Simulation summary

| Crystal | Symmetry | System | Theory | Remark | Result |
|---|---|---|---|---|---|
| (10-10) FeAl6Ge2 surface | P-62m | 5.8 Å thick film | WC | - | work function 4.18 eV |
| CaMgLa4S6 | P2/m | - | MS-PBEl | - | average volume per atom 24.1 A^3/atom |
| La5PSe4 | I4/mmm | (100) surface, 8.5 Å film | HSE06 | - | work function 2.36 eV |
| (100) Sr2PbGe2 surface | Cmmm | 8.1 Å thick film | HSE06 | doubtful: it includes the strain energy of another functional's geometry | E_surf 0.76 J/m² |
| hexagonal KLiSO4 | - | - | HSE06 | - | calculated width of the largest electronic gap close to EF 7.274 eV; calculated ε(lowest unoccupied) − ε(highest occupied) 7.274 eV |
| PdCuZnAl | - | (110) film, about 11 Å thick, with In for the outermost Al | PBEsol | - | work function 4.58 eV |
| AlFe26 | Fm-3m | - | PBEsol+DMFT | - | maximum long-time d-shell magnetic moment in the paramagnetic phase 1.673 Bohr magnetons; instantaneous d-shell moment (maximum over sites) 2.363 Bohr magnetons |
| Zr2Ta2AlC3 | P3m1 | - | r2SCAN | - | DOS near EF (about ±0.4 eV) 0.314 states/eV per atom |
| CuAuSn | I4/mmm | - | r2SCAN+SOC | - | DOS near EF (about ±0.4 eV) 0.289 states/eV per atom |
| NbWPd2Si2 | P2_1/m | - | vdW-DF-cx | doubtful: it includes the strain energy of another functional's geometry | E_form -0.46 eV/atom |
| ordered Sn0.5Ge0.5S2 | I-4 | - | PBEsol | - | average volume per atom 25.4 A^3/atom |
| Mg3Cd3S4Te2 | P3m1 | I dopant on a Te site (next to 1 Cd and 3 Mg), 1 out of 8 | TPSS | doubtful: the moment doesn't fit the electron count, so bands are partly filled on this k-mesh | net spin magnetisation per cell 0.556 Bohr magnetons; highest spin moment of any atom 0.021 Bohr magnetons |
| Zr3NbCu2 | P4/mmm | - | WC | - | DOS near EF (about ±0.2 eV) 1.228 states/eV per atom |
| LaNiO6At | P312 | Zr dopant on a La site, 1 out of 6 | HSE06 | - | calculated width of the largest electronic gap close to EF 0.719 eV; calculated ε(lowest unoccupied) − ε(highest occupied) 0.000 eV; net spin magnetisation per cell 1 Bohr magnetons; highest spin moment of any atom 0.329 Bohr magnetons |
| YNi4GaAl2 | R-3m | (11-20) surface, 4.0 Å film | HSE06 | - | work function 4.29 eV |
| MgSc2GeO6 | R3 | - | r2SCAN+rVV10 | doubtful: it includes the strain energy of another functional's geometry | E_form -3.15 eV/atom |